monoclinic hafnia, pair made of Sc at the Hf position and La at the Hf position; r²SCAN (remark: the host may rearrange around La_Hf–Sc_Hf(+1); a lower state of La_Hf–Sc_Hf(+1) may be missing; the host may rearrange around La_Hf–Sc_Hf(0)); transition level ε(+1/0) measured from the VBM 0.00 eV
CdZnGe2As4 [I-4], (001) surface, ending in half a plane of CdGe over 2 As, from the bulk band edges; r²SCAN; electron affinity (EA) 4.14 eV
CdAg2SiSeS3 [Cm, #8], (110) surface plane, outermost layer half a plane of Cd, subsurface Se, from the bulk band edges; r²SCAN; E_vac − E_VBM 5.29 eV
Lu3B5O12 [Pmna], interstitial H; HSE; transition level ε(+1/−1) measured from the VBM 5.08 eV; transition level ε(+1/−1) measured down from the CBM 2.09 eV
SrMg5Ga2 [Immm], (011) surface, ending in Sr over Mg and, on the other side, ending in Mg over Ga; r²SCAN; avg. surface energy γs 0.90 J/m^2; azimuthally averaged mean surface stress (tensile > 0) 0.1 N/m
Sr3As4 [Fdd2, #43], O at the As position, site 16b at 0.09 0.33 0.48, in the growth that favours it most; r2SCAN+rVV10 with HSE06 band edges (remark: further charges may be stable); defect formation energy at mid-gap 1.72 eV
silver hexafluoroantimonate [Ia-3, #206], native Sb interstitial; HSE; transition level ε(+3/+1) measured from the VBM 0.70 eV; transition level ε(+3/+1) measured down from the CBM 3.04 eV
Cu3SrO4 [Cmmm, #65], (111) surface plane, outermost layer O, subsurface Cu, O and SrCu, from the bulk band edges; HSE; E_vac − E_VBM 5.46 eV
alpha-aluminum oxide [R-3c, #167], Mg at the Al position; HSE; transition level ε(+1/0) measured from the VBM 0.28 eV; transition level ε(+1/0) measured down from the CBM 7.82 eV; transition level ε(0/−1) measured from the VBM 0.69 eV; transition level ε(0/−1) measured down from the CBM 7.42 eV [measured: Al2O3 (sapphire, R-3c): defect level above the valence band 0.7 eV (single crystal, for Mg, 220 to 300 K, acceptor, thermal energy to free trapped hole, compensated crystals after UV excitation, thermal recombination kinetics)]
potassium strontium hexanitrocuprate(II) [Fmmm, #69], (100) surface plane, outermost layer 2 O, subsurface SrCuN4O4, from the bulk band edges; HSE; E_vac − E_VBM 6.62 eV
D0a Ni3Ta, (100) surface plane, outermost layer Ni3Ta, subsurface Ni3Ta; r²SCAN; perpendicular relaxation of the outermost tantalum atoms away from the slab's central plane -0.10 angstrom; perpendicular relaxation of the outermost nickel atoms away from the slab's central plane -0.03 angstrom
cubic scandia, Mg at an interstitial site, in the growth that favours it most; r2SCAN with HSE06 band edges (remark: further charges may be stable); defect formation energy at mid-gap -0.07 eV